First-principles data

Crystal  Symmetry  Case  Method  Remark  Surface energy [J/m²]
TaHf4N4(310) surface  I4/m  -  r2SCAN  -  1.84
RuRh3O6(10-14) surface  R3  -  r2SCAN  -  1.57
Dy16O25(-131) surface  P1  -  r2SCAN  -  1.10
Ti4N3(201) surface  Cmmm  -  r2SCAN  -  1.69
Rb2ZnSe2  Ibam  (010) surface  r2SCAN+rVV10  -  0.24
AlInSbAs(10-11) surface  R3m  -  r2SCAN+rVV10  -  0.89
NiIn8Se6  Pnnm  (111) surface, no spin  r2SCAN+rVV10  -  0.52
Na2Ba3Sr3Ca2B6N12  R-3m  (10-10) surface  r2SCAN  -  0.94
AgMgEr(11-21) surface  P-62m  differently terminated  r2SCAN  -  1.12
AgAc6S5(001) surface  P4/mmm  -  r2SCAN+rVV10  -  0.77
Lu2CaO4(211) surface  Fd-3m  -  r2SCAN  may be polar  1.60
Ta6UPtLa8O32(100) surface  P1  -  r2SCAN  -  1.05
Bi5Ba4As2(20-1) surface  P2/m  -  r2SCAN+rVV10  -  0.49
Ta36SnSi17C18  P-6m2  (0001) surface  r2SCAN  -  2.58
PtCd  P213  (110) surface  r2SCAN  -  1.05
Ga3InSb3As(210) surface  Pmn2_1  -  r2SCAN  -  0.44
Ga4As2O9(110) surface  Pmna  -  r2SCAN  -  1.03
Ta6FeIr  Pm-3  (201) surface  r2SCAN  -  3.04
Hf15WO32  P1  (100) surface  r2SCAN  -  1.70
Ga2P2HF(010) surface  Pmn2_1  -  r2SCAN+rVV10  -  0.15
Zn6TaMg(331) surface  Fm-3m  -  r2SCAN  -  1.56
NbTaK2O6(102) surface  P4mm  -  r2SCAN  -  1.07
Ru3Sr2O10(-112) surface  P1  -  r2SCAN  -  0.61
TiPb2GeO6(210) surface  Fm-3m  -  r2SCAN  -  0.75
ScNi  Pm-3m  (110) surface, no spin  r2SCAN  -  1.45
Ta4Al2C3  P-3m1  (01-12) surface  r2SCAN  -  1.88
ZrGe7O16(110) surface  I-4  -  r2SCAN  -  1.69
Pt5Mg3B(102) surface  Pmc2_1  -  r2SCAN  -  1.57
Al2IrTa3(20-21) surface  P6/mmm  -  r2SCAN  -  2.36
beta-cristobalite-type GeO2(112) surface  I-42d  -  r2SCAN  -  1.27
BaSiSe2S(100) surface  Pnma  -  r2SCAN  -  0.37
Sc3SeS2(103) surface  Immm  -  r2SCAN  -  0.53